First-principles data

r²SCAN molecular dynamics predicts that the recoil ejection of CuH from the surface of copper (111) (clean starting surface, added hydrogen coverage 1.5 nm⁻²) (kick along the outward normal to the group CuH as a whole with ligands that it shared with its neighbours, which has 9 Cu-Cu and 2 H-Cu bonds to the surface and whose Cu lies 0.96 Å below the highest atom, 0.66 nm² cell at 0 K) (remark: not checked against measurements) has an estimated final outward KE of escaped CuH following a recoil of 4.856 eV of 0.11 eV, an estimated final outward KE of escaped CuH following a recoil of 5.481 eV of 0.74 eV and a residual outward E<sub>k</sub> of escaped Cu (est., E<sub>recoil</sub> = 7.065 eV) of 1.92 eV.